DFT results

According to MS-PBEl, Sc3Pd2Al2Ga2 (Pm, no. 6) (remark: doubtful: it includes the strain energy of another functional's geometry) has an enthalpy of mixing ΔH_mix from the P-6 end members Sc3Pd2Ga4 and Sc3Pd2Al4 of -31.17 meV per atom.

According to MS-PBEl, Sc3Pd2AlGa3 (P-6, no. 174) (remark: doubtful: it includes the strain energy of another functional's geometry) has an enthalpy of mixing ΔH_mix from the P-6 end members Sc3Pd2Ga4 and Sc3Pd2Al4 of 40.98 meV per atom.